Ti(N(CH3)2)2Cl2 adsorbed on Al-terminated Al3Ti(110) precovered with 2.9 CH3CH(CH2)CH3 per nm², 1.4 nm² cell
functional: rev-vdW-DF2
remark: the layer rearranges into a higher form than its reference, and a lower one may exist; the search may have missed a lower arrangement of the layer
maximum Ti-Cl bond length within the adsorbate: 2.34 angstrom